Calculations on Hf<sub>0.5</sub>Zr<sub>0.5</sub>O<sub>2</sub>:Ba (Pca2₁, 3.12% cation-site substitution, 1.56% of O sites vacant for charge balance) ((111) film at +2% biaxial strain, one quasi-random Zr16Hf15BaO63 cell, single domain, axis 1 the long one and 3 along the polarization as counted from fluorite) with DFT (LDA) (remark: not checked against measurements) yield an e33 piezoelectric coefficient of -1.42 C/m2, an e31 piezoelectric coefficient of -1.65 C/m2, an e32 piezoelectric coefficient of -1.69 C/m2, an e15 piezoelectric coefficient of -0.30 C/m2 and an e24 piezoelectric coefficient of 0.67 C/m2.
With ωB97M-V//r2SCAN+rVV10, we obtain for the reaction [C4H9O3P]H* + Ru(EtCp)2 → [C4H9O3P]Ru(EtCp)* + EtCpH (Ru(EtCp)2 = bis(ethylcyclopentadienyl)ruthenium) at a full inhibitor layer of butylphosphonic acid (bound by BuPO3H2 + OH* → PC4H10O3* + H2O; 0.7 per nm²) on methylated amorphous SiO<sub>2</sub> with 2.8 Si-CH<sub>3</sub>/nm² and 1.4 OH/nm² (model of SiOCH) (1.45 nm² cell) (remark: not checked against measurements; one patch of a glass that a learned potential made; the slab may have a lower form) a transition-state energy referenced to the reactants at infinite separation of 1.54 eV, a surface reaction barrier starting from the adsorbed state of 2.51 eV, an energy of the adsorbed products relative to the separated reactants of 0.40 eV and a ΔE<sub>rxn</sub> (separated reactants → separated products) of 1.54 eV.
With B2GP-PLYP-D3(BJ)//ωB97X-D3(BJ), we obtain for gaseous Nb(NH2)3 (name: triamidoniobium) (remark: not checked against measurements) a vertical ionisation energy (VIE) of 6.41 eV and an AIE of 5.68 eV.
Calculations on interstitial Fe in zinc-blende Si<sub>0.5</sub>Ge<sub>0.5</sub> (an ordered alloy, charge 0, spin 1, about Td symmetry, nucleus: Si with 4 Ge at 2.40 Å, 8.2 Å from the atom with the most spin, mean of 24 alike) with PBEsol on HSE06 geometries (remark: the isotropic part lacks core polarization) yield a ²⁹Si a<sub>iso</sub> of 1.10 MHz and a ²⁹Si anisotropic HFCC A<sub>aniso</sub> (A∥ = A<sub>iso</sub> + 2A_aniso) of -0.10 MHz.
With ωB97M-V//ωB97X-D3(BJ), we obtain for gaseous NiHCl (remark: the singlet is spin-contaminated, so the true gap may be twice this) an E(singlet) − E(triplet) of 43.7 kJ mol⁻¹.
With r2SCAN+rVV10, we obtain for a shorted capacitor of wurtzite Al0.67Sc0.33N (0001) on Pt(111) and under Ti-ended TiN(111) (8 cation planes thick, ordered alloy with zigzag chains of the rarer cation, fcc Pt and rock-salt TiN strained to fit the film, abrupt single-domain model, polarized toward the top interface) (remark: not checked against measurements; the top electrode is strained by up to 5.6%) an out-of-plane polarisation at the film centre normalised to the bulk value of 100 %.
Calculations on Cu on C's site in C (Fd-3m) (charge 0, spin 3/2, about Td symmetry, nucleus: Cu with 4 C at 1.79 Å, part of the defect and with the most spin) with PBEsol on HSE06 geometries (remark: transition-metal guests' couplings missed their lab check; the orbital term is left out, and may be large) yield an axial hyperfine parameter b of copper-63 (A∥ = a<sub>iso</sub> + 2b) of 0.00 MHz.
Calculations on B11 ZrAg (P4/nmm) with PBEsol + Boltzmann transport with electron-phonon scattering (remark: the same calculation in r2SCAN missed its lab check) yield an electrical resistivity due to phonon scattering at 295 K, current along a of 13.8 uOhm cm, a phonon-limited electrical resistivity along c at 295 K of 15.5 uOhm cm, a phonon-limited resistivity 3/Tr(σ) at 295 K of 14.3 uOhm cm and an EMFP at 295 K (ρλ product / phonon-limited resistivity) of 8.93 nm.